When a neutral Sn-on-Ge antisite (site 14 of 15) in SnGe15 in Cm (48-atom cell) is calculated with r²SCAN, the mean outward shift of the defect site's first shell of neighbours is 0.131 Å and the largest shift of a host atom is 0.138 Å. When D022 niobium trialuminide in #139 is calculated with rMS-RPBEl, the density of states within about 0.4 eV of the Fermi level is 0.164 states/eV per atom. We ran HSE06 on MgZn2S2Te(1 0 0) in #44 (film 4.0 angstroms in thickness) and found that its calculated band gap is 2.97 eV. We ran PBEsol on a neutral Mo_W center (site 3 of 4) in W7MoN8 in #3 (relative to the pure elements, supercell of 32 atoms) and found that its formation energy is -0.53 eV. When Rb2PdH2 in I4/mmm is calculated with HSE06, the lattice constant a is 4.345 Å, the lattice constant c is 12.88 Å, the density is 3.815 g/cm³, the mean distance to the nearest neighbour is 2.215 Å and the shortest distance between two atoms is 1.698 Å. When Y4Bi2AsTe in #10 is calculated with PBEsol, the density of states within about 0.4 eV of the Fermi level is 0.324 states/eV per atom. We ran MEAM (force field) on Al2Fe25 in #166 (far configuration) (remark: doubtful: the cells may differ in a second way, such as a distortion that only some of them made, so their differences needn't come from the stated change) and found that its interaction energy of the pair (negative for attraction) is -0.030 eV. When a neutral Ru-on-Ga antisite in VRu2Ga in Fm-3m (32-atom cell, from the pure elements) is calculated with HSE06 (remark: doubtful: it includes the strain energy of another functional's geometry), the formation energy is 3.79 eV. We ran PBEsol on a Pd_Ni center in NiTeO in #129 (on 1 of 8 sublattice sites) (remark: doubtful) and found that its mean distance from the doped site to its 4 nearest neighbours is 2.405 Å. When Ag2TeS2Se in #36 is calculated with HSE06, the formation energy is -0.06 eV/atom. We ran HSE06+D3(BJ) on a neutral Li interstitial in GeS2O8 in C2/m (33-atom cell) and found that its calculated widest gap near the Fermi level is 2.859 eV, its calculated gap between filled and empty levels is 1.469 eV, its net spin moment of the cell is 1 μB and its largest spin moment on one atom is 0.414 μB. When ScAu3(1 0 0) in #59 (film 4.8 angstroms in thickness) is calculated with HSE03, the density of states within about 0.2 eV of the Fermi level is 0.338 states/eV per atom.